Simulation summary

SrTc₂O₈ (P3̄m1, trigonal), non-spin-polarized by DFT-PBE -> calculated minimum vertical gap between the valence and conduction bands 3.59 eV
LiSrGaAs₂ (Cmme, orthorhombic) by DFT-r2SCAN -> calculated minimum vertical gap between the valence and conduction bands 0.93 eV
KCuTiS₃ (Cmcm, orthorhombic) by DFT-PBE -> formation energy per atom -1.11 eV/atom
LaOSe (P21/c) by r2SCAN+rVV10 -> calculated E_g 0.95 eV